Calculations on an isolated pair of neutral Cr and Au atoms (lowest electronic state found, classical scattering by the repulsive part of the potential, by centre-of-mass energy) with scalar-relativistic Hartree-Fock (remark: not checked against measurements) yield a σ_MT(E = 100 eV) of 4.52 Å², a σ_MT(E = 300 eV) of 2.81 Å², a σ_MT(E = 1000 eV) of 1.59 Å² and a σ_MT(E = 3000 eV) of 0.870 Å².
Calculations on the reaction Si-C + H2S → Si-SH + H-C of one molecule with one Si-C bond in hydrogenated a-SiCN containing 39 atom % H (Si36N22C28H54 supercell) (at one 1.89 Å bond picked for a low transition state and for a low product, with the attacked Si bonded to 1 H, 1 N and 2 C, and the leaving C to 1 H and 3 Si at angles of 90°, 110° and 146° to the bond) with transition-state theory on r²SCAN+rVV10 (remark: not checked against measurements; the glass is a bond-switching model; rough, as the saddle's unstable mode wasn't resolved; no tunnelling or back reaction) yield a lg A at 25 °C (prefactor A in s⁻¹, incl. ZPVE contribution) of 11.1, a log₁₀ k (k in s⁻¹, from the reactant complex, 400 °C) of -1.3, a lg r at 400 °C (reaction frequency r per bond in s⁻¹, gas uptake equilibrated at 1 bar) of -4.5, a lg A at 400 °C (prefactor A in s⁻¹, incl. ZPVE contribution) of 11.2, a log₁₀ k (k in s⁻¹, from the reactant complex, 900 °C) of 4.0 and a lg r at 900 °C (reaction frequency r per bond in s⁻¹, gas uptake equilibrated at 1 bar) of -0.1.
With r²SCAN+rVV10, we obtain for SiH4/β-Si3N4(0001) with 6.0 F nm⁻² and 6.0 NH nm⁻² (coverage 0.67 per nm², intact) an E_def(surface) of 0.00 eV, an E_def(adsorbate) of 0.00 eV, an adsorbate-surface interaction energy relative to the deformed fragments of -0.26 eV, a non-local van der Waals contribution to the adsorption energy of -0.16 eV, a zero-point vibrational energy difference upon adsorption of 0.05 eV and a maximum adsorbate vibrational wavenumber (harmonic approximation) of 2247 1/cm.
With RPBE+D4, we obtain for copper at the coincidence interface joining Ru(0001) to a graphene bilayer (one solute atom per 0.82 nm², matched at 13:16 surface cells, rotated by 13.9°, graphene strained by -1% and -1%) (remark: the same calculation in r2SCAN missed its lab check; an idealized interface, with no sites tried inside the graphene) a Rice-Wang strengthening potency per solute atom for solute remaining on graphene after fracture (negative for an embrittler) of 3.56 eV.